Relaxed structures from a DFT study of these cases:
- interstitial N in LiAl (Fd-3m)
- interstitial N next to a vacancy of Li in LiAl (Fd-3m)
- the rearranged defect that replaces one Al with N in LiAl (Fd-3m)

They can include metastable forms and reference structures, such as a clean host or a free molecule. Learned potentials proposed many of the starting structures, and made any amorphous part.

A periodic cell (Al128Li127N), relaxed in r2SCAN:
256
Lattice="0 12.6885 12.6885 12.6885 0 12.6885 12.6885 12.6885 0" pbc="T T T"
Li 3.073 3.089 0.083
Li 0.293 0.739 0.49
Li 11.141 11.162 1.55
Li 4.731 4.761 1.566
Li 7.913 7.935 1.59
Li 0.293 2.682 2.433
Li 3.005 0.147 3.026
Al 3.145 3.14 3.104
Li 6.346 3.185 3.169
Al 6.324 6.337 3.175
Li 9.507 6.349 3.175
Li 3.192 6.363 3.193
Li 6.301 9.48 3.194
Al 9.497 9.513 3.183
Li 12.673 9.537 3.175
Al 12.664 12.63 3.231
Li 9.348 12.555 3.306
Li 1.498 4.654 4.638
Li 4.737 1.59 4.716
Al 4.736 4.731 4.747
Li 11.141 14.311 4.698
Li 7.927 4.761 4.76
Li 4.738 7.91 4.79
Al 7.912 7.916 4.771
Li 11.092 7.939 4.763
Li 7.861 11.045 4.815
Al 11.088 11.08 4.781
Li 14.295 11.106 4.755
Al 14.228 14.304 4.759
Al 6.348 3.17 6.346
Li 9.526 3.18 6.344
Al 3.139 6.31 6.333
Li 12.693 6.369 6.336
Li 9.501 9.512 6.348
Al 12.676 9.529 6.332
Al 9.497 12.678 6.348
Li 12.673 12.686 6.323
Al 15.857 12.716 6.325
Li 15.839 15.862 6.336
Li 12.672 18.985 6.315
Li 6.33 6.312 6.358
Al 9.511 6.341 6.356
Al 6.313 9.49 6.37
Li 6.301 12.667 6.381
Al 12.678 15.853 6.375
Li 4.752 4.748 7.937
Li 11.11 4.774 7.939
Li 1.567 7.921 7.94
Al 4.732 7.914 7.947
Li 7.908 7.926 7.935
Al 11.113 7.966 7.895
Li 14.295 7.979 7.882
Al 7.912 11.089 7.944
Li 11.092 11.097 7.921
Al 14.28 11.117 7.907
Li 17.462 11.138 7.912
Li 7.913 14.27 7.926
Al 11.089 14.267 7.933
Li 14.272 14.269 7.924
Al 17.451 14.279 7.932
Li 11.092 17.442 7.933
Al 14.262 17.438 7.944
Li 7.97 1.603 7.951
Al 7.946 4.734 7.959
Li 4.738 11.07 7.95
Al 12.705 6.425 9.436
Li 12.691 3.178 9.519
Al 6.349 6.327 9.533
Li 9.521 6.387 9.474
Li 6.33 9.502 9.548
Al 9.511 9.505 9.52
Li 12.693 9.525 9.491
Al 15.876 9.541 9.492
Li 3.192 12.668 9.497
Al 6.324 12.686 9.524
Li 9.507 12.685 9.512
Al 12.686 12.686 9.51
Li 15.862 12.692 9.51
Al 19.058 12.713 9.521
Li 19.048 15.848 9.545
Al 9.507 15.859 9.512
Li 12.679 15.853 9.512
Al 15.858 15.855 9.522
Al 12.68 19.027 9.522
Li 15.847 19.021 9.528
Li 9.571 0.037 9.591
Al 9.592 3.149 9.565
Al 3.139 9.528 9.55
Li 12.672 22.234 9.564
Al 11.174 4.876 10.985
Li 14.398 4.905 10.956
Li 7.993 4.73 11.13
Li 4.752 7.923 11.113
Al 7.946 7.901 11.126
Li 11.11 7.922 11.087
Al 14.293 7.956 11.072
Li 17.464 7.955 11.077
Al 4.736 11.114 11.13
Li 7.927 11.101 11.1
Al 11.105 11.102 11.094
Li 14.279 11.102 11.093
Al 17.46 11.111 11.092
Li 20.578 11.065 11.092
Li 4.731 14.295 11.099
Al 7.926 14.28 11.094
Li 11.099 14.275 11.095
Al 14.272 14.27 11.103
Li 17.45 14.27 11.109
Al 11.094 17.446 11.103
Li 14.268 17.445 11.104
Al 17.442 17.439 11.11
Li 7.925 17.454 11.095
Li 11.092 20.616 11.108
Al 14.262 20.605 11.111
Li 1.498 11.223 11.206
Al 20.649 14.289 11.158
Li 11.238 1.577 11.476
Al 12.923 3.417 12.444
Li 9.786 3.128 12.733
Al 9.592 6.295 12.712
Li 12.691 6.342 12.683
Al 15.903 6.399 12.663
Li 19.024 6.357 12.677
Al 6.348 9.515 12.691
Li 9.526 9.516 12.68
Al 12.696 9.52 12.677
Li 15.872 9.516 12.678
Al 19.005 9.496 12.698
Li 22.202 9.543 12.696
Al 22.074 12.578 12.744
Li 6.346 12.692 12.675
Al 9.518 12.693 12.68
Li 12.689 12.686 12.685
Al 15.863 12.685 12.688
Li 19.038 12.671 12.693
Al 3.145 12.757 12.72
Al 6.35 15.873 12.676
Li 9.508 15.864 12.685
Al 12.686 15.861 12.688
Li 15.86 15.857 12.692
Al 19.025 15.856 12.693
Al 9.507 19.037 12.69
Li 12.679 19.037 12.696
Al 15.858 19.027 12.694
Li 19.048 19.005 12.701
Al 12.678 22.174 12.696
Li 15.839 22.213 12.687
N 11.719 2.465 13.396
Al 14.36 4.872 14.232
Al 14.228 23.79 14.245
Li 11.238 4.384 14.284
Li 7.97 7.91 14.258
Al 11.111 7.945 14.266
Li 14.286 7.916 14.266
Al 17.446 7.936 14.262
Al 20.54 11.036 14.293
Li 4.737 11.144 14.27
Al 7.94 11.106 14.265
Li 11.109 11.104 14.266
Al 14.279 11.1 14.271
Li 17.439 11.082 14.28
Al 4.803 14.284 14.265
Li 7.926 14.286 14.263
Al 11.103 14.278 14.271
Li 14.279 14.275 14.274
Al 17.444 14.268 14.281
Li 20.6 14.263 14.286
Al 14.272 17.446 14.279
Li 17.45 17.44 14.279
Al 20.649 17.391 14.26
Al 7.926 17.455 14.269
Li 11.099 17.454 14.274
Al 11.089 20.616 14.282
Li 14.272 20.625 14.28
Al 17.451 20.618 14.27
Al 23.478 14.057 14.493
Li 9.571 6.269 15.823
Al 12.67 6.329 15.808
Li 6.353 9.529 15.845
Al 9.527 9.525 15.849
Al 6.366 12.7 15.849
Al 19.058 19.028 15.836
Al 15.857 22.224 15.833
Li 12.694 9.512 15.852
Al 15.848 9.498 15.868
Li 9.519 12.695 15.854
Al 12.694 12.693 15.856
Li 15.862 12.684 15.865
Al 19 12.663 15.886
Al 9.518 15.869 15.856
Li 12.689 15.864 15.863
Al 15.863 15.861 15.864
Li 19.038 15.856 15.878
Al 12.686 19.039 15.863
Li 15.862 19.039 15.857
Al 22.074 15.805 15.971
Li 11.114 7.922 17.421
Al 14.248 7.91 17.442
Li 7.946 11.115 17.434
Al 11.11 11.108 17.441
Li 14.27 11.1 17.449
Al 7.94 14.284 17.443
Li 11.109 14.283 17.445
Al 14.279 14.278 17.449
Al 23.834 17.358 17.382
Al 11.105 17.455 17.447
Li 14.279 17.456 17.448
Al 17.46 17.457 17.439
Al 14.28 20.642 17.432
Li 17.462 20.637 17.411
Al 20.644 20.615 17.424
Al 17.431 23.835 17.403
Al 17.42 11.082 17.467
Li 17.439 14.269 17.467
Al 20.54 14.256 17.513
Li 20.578 17.457 17.484
Li 9.532 9.524 19.025
Al 12.685 9.516 19.033
Li 15.823 9.501 19.049
Li 6.353 12.704 19.02
Al 9.527 12.7 19.024
Li 12.694 12.697 19.037
Al 12.696 15.872 19.029
Li 15.872 15.871 19.034
Li 22.202 15.853 19.006
Al 22.236 19.016 18.999
Al 15.876 19.057 19.008
Li 19.044 19.065 19.022
Li 15.891 22.235 19.003
Al 19.047 22.23 19.008
Al 15.848 12.681 19.051
Al 19.005 15.852 19.053
Li 11.114 11.128 20.627
Al 14.248 11.107 20.639
Al 11.111 14.283 20.604
Li 14.286 14.283 20.633
Al 17.446 14.287 20.613
Al 14.293 17.477 20.593
Li 17.464 17.472 20.594
Al 20.625 17.453 20.599
Li 20.656 20.635 20.602
Al 23.794 20.618 20.619
Al 17.47 20.65 20.587
Al 20.644 23.813 20.623
Li 15.915 19.095 22.143
Al 12.67 12.741 22.22
Al 15.903 15.886 22.15
Li 19.024 15.873 22.192
Al 19.046 19.049 22.188
Li 22.201 19.037 22.201
Li 19.044 22.215 22.173
Al 22.236 22.238 22.222
Al 14.36 14.317 23.677
Al 17.444 17.457 23.78
Al 20.625 20.638 23.785
Al 23.834 23.855 23.879
